Simulation summary

We ran optB88-vdW on TaNbIr2 in P4/mmm and found that its electronic density of states near the Fermi level (within about 0.2 eV) is 0.800 states/eV per atom.

When Cl1 Cu1 Mg1 P1 in #25 is calculated with PW91, the electronic density of states near the Fermi level (within about 0.2 eV) is 0.253 states/eV per atom and the avg. Fermi velocity vF is 4.630 10⁵ m/s.